Calculated properties

Crystal	Space group	Case	Theory	Remark	Result	experimental value
LaPd6Si3	P-6m2	-	DFT (r2SCAN)	-	mass per unit volume 8.72 g/cc; E_hull (compound itself excluded from the hull) 121 meV/atom; cohesion energy 4.95 eV/atom; N(EF) 0.43 per eV per atom	-
P3NO9	Cc	-	hybrid DFT (HSE06)	-	average volume per atom 13 Å³ per atom	-
ZnGeC	P1	-	DFT (r2SCAN)	-	mass per unit volume 5.05 g/cc; E_hull (compound itself excluded from the hull) 57 meV/atom; cohesion energy 4.27 eV/atom; N(EF) 0.10 per eV per atom	-
TiGeRuO6	P2_1/c	-	r2SCAN+U	-	average volume per atom 10 Å³ per atom	-
AgScMoO5	C2/c	-	DFT (r2SCAN)	-	calculated band gap Eg 1.8 eV	-
YNbCo	P4/nmm	compare: mixture	DFT-LDA	-	V_LDA 18.81 Å³ per atom; energy of formation ΔEf (DFT-LDA) -0.183 eV/atom	-
Cu2As2O7	Fdd2	-	r2SCAN+U+rVV10	-	E_f -1.2 eV/atom	-
Bi2S5	C2	-	DFT (r2SCAN)	-	E_f -0.3 eV/atom	-
YMo2N5	Pnc2	-	DFT (r2SCAN)	-	net magnetic moment μ 0.0 Bohr magnetons per atom	-
Rh3V2O10	P2_1/c	-	r2SCAN+rVV10	the magnetic order is undecided	net magnetic moment μ 0.1 Bohr magnetons per atom	-
S	R-3	-	r2SCAN+rVV10	-	mass per unit volume 2.30 g/cc; cohesion energy 3.04 eV/atom	density = 2.14 g/cm³ (epsilon rhombohedral (S6 rings)); S (Fddd): cohesive energy = 277 kJ/mol, or 2.87 eV per atom (sublimation energy)
Lu2MoN4	Pnma	non-spin-polarized	DFT (r2SCAN)	-	average volume per atom 14 Å³ per atom	-
Fe2Ga2Te5	P4	-	r2SCAN+rVV10	-	mass per unit volume 5.56 g/cc; E_hull (compound itself excluded from the hull) 78 meV/atom; cohesion energy 3.34 eV/atom	-
Fr4Sr3CaBi4	Pm	-	r2SCAN+rVV10	-	mass per unit volume 6.23 g/cc	-
Ba2Fe2O5	P1	(100)-oriented surface	DFT (r2SCAN)	may be polar	E_surf 0.9 J m⁻²	-
Hf2SnO6	P2_1/c	-	r2SCAN+rVV10	-	average volume per atom 12 Å³ per atom	-
SrCaSc2O5	Cmcm	-	DFT (r2SCAN)	-	E_f -3.5 eV/atom	-
Mn7Ir2Ga	I4_1/amd	-	DFT (r2SCAN)	-	bulk modulus B0 115 GPa	-
Mg3(BO3)2	Pnnm	-	DFT (r2SCAN)	-	bulk modulus B0 136 GPa	-
NiSc3O6	R-3	-	r2SCAN+U	-	average volume per atom 11 Å³ per atom	-
AlHf2O3	P6_3/mmc	-	DFT (r2SCAN)	-	net magnetic moment μ 0.0 Bohr magnetons per atom	-
CoMn2S3	Cmc2_1	-	r2SCAN+rVV10	-	mass per unit volume 3.67 g/cc; E_hull (compound itself excluded from the hull) 22 meV/atom; cohesion energy 4.40 eV/atom	-
HfZn3	Fm-3m	-	DFT (r2SCAN)	-	net magnetic moment μ 0.0 Bohr magnetons per atom	-
BiP2O6F	P2_1/m	-	r2SCAN+rVV10	-	E_f -2.3 eV/atom	-